Computed values

Calculations on a vanadium-on-Mo substitution in ordered W0.5Mo0.5Se2 (space group C2/m, #12) (1 in 4) with PBE+D3(BJ) yield a ΔE_sub of 0.13 eV. With DFT (PBEsol), we obtain for Zr_Nb in NbMoRu2 (space group P4/mmm, #123) (1 in 8) a ΔE_sub of -0.33 eV. With RPBE, we obtain for Y_La in LaCu2 (space group P6/mmm, #191) (1 in 12) (remark: doubtful: it includes the strain energy of another functional's geometry) a ΔE_sub of -0.08 eV. Calculations on Cd_Zn in Ta2ZnS4 (space group P-3m1, #164) (1 in 4) with MACE-MPA-0 (machine-learned potential) (remark: doubtful: it includes the strain energy of another functional's geometry) yield a ΔE_sub of 0.52 eV. Calculations on Al_Si in CuGa2SiN4 (space group P-6m2, #187) (1 in 4) with MACE-MPA-0 (machine-learned potential) yield a ΔE_sub of -0.47 eV. Calculations on Mg substituting for Zn in beta-brass (CuZn) (space group Pm-3m) (1 in 16) with DFT (PBEsol) yield a ΔE_sub of 0.08 eV. Calculations on Hf substituting for Ta in Ta3Pb (space group Pm-3n) (1 in 24) with DFT (PBEsol) yield a ΔE_sub of -0.14 eV. Calculations on Zr_V in Ti2TaVSi4 (space group Pmm2, #25) (1 in 4) with MACE-MPA-0 (machine-learned potential) yield a ΔE_sub of -0.27 eV. With DFT (PBEsol), we obtain for Sn_Al in D03-ordered triiron aluminide (1 in 8) a ΔE_sub of 1.02 eV. With r2SCAN meta-GGA, we obtain for Br_S (site 2 of 2) in ordered CdS0.75Se0.25 (space group R-3m, #166) (1 in 12) (remark: doubtful: it includes the strain energy of another functional's geometry) a ΔE_sub of 0.00 eV. Calculations on Bi_Se in ordered W0.5Mo0.5Se0.5Te1.5 (space group P3m1, #156) (1 in 4) with rev-vdW-DF2 (remark: doubtful) yield a ΔE_sub of 2.16 eV. With PBE+D3(BJ), we obtain for Ta_Hf in ordered Hf0.5Ti0.5Te2 (space group P-3m1, #164) (1 in 4) a ΔE_sub of 1.47 eV. Calculations on Ni substituting for Cu in MgCu2 (space group Fd-3m) (1 in 16) with DFT (PBE) yield a ΔE_sub of -0.09 eV. Calculations on Cr_Mn in Ba2MnO3 (space group C2/c, #15) (1 in 4) with DFT (PBE) (remark: not the ground state) yield a ΔE_sub of 0.37 eV. With PET-MAD-S 1.6 (machine-learned potential), we obtain for Cd substituting for Sb in Ag3SbSe3 (space group R3c) (1 in 4) a ΔE_sub of -0.20 eV. With optB88-vdW, we obtain for Cl substituting for O in cubic SrTiO3 (space group Pm-3m) (1 in 24) (remark: doubtful: it includes the strain energy of another functional's geometry) a ΔE_sub of 4.08 eV.